Simulation summary

## UCuSb2 (uranium copper antimonide) in P4/nmm
GGA-PBEsol results
mean density of states in a window of roughly ±0.2 eV centred on E_F: 1.882 states/eV per atom
spin polarization near the Fermi level: 83.78 %
highest spin magnetic moment among all atomic sites: 2.110 Bohr magnetons

## CdSn3Te4 (cadmium tin telluride) in P4/mmm, Sb on the Sn site (Sb_Sn) (site 1 of 2), 1 in 12
HSE06 hybrid DFT results
energy of substitution: 0.81 eV

## Co-Cu-Al compound CoCu3Al6 in P3m1, Si on the Al site (Si_Al) (site 6 of 6), 1 in 18
r2SCAN meta-GGA results
mean density of states in a window of roughly ±0.4 eV centred on E_F: 0.213 states/eV per atom

## SrI2-type europium(II) iodide, (001) face, 8.1 Å film
GGA-PBEsol results
surface energy per unit area: 0.32 J/m²